1. trigonal SrBe<sub>2</sub>P<sub>2</sub>O<sub>8</sub> in P-3, trigonal: G0W0 with the Bethe-Salpeter equation (from r2SCAN) lowest direct excitonic transition energy from G₀W₀ and the Bethe–Salpeter equation 8.75 eV, theoretical exciton binding energy included in the optical gap 1.43 eV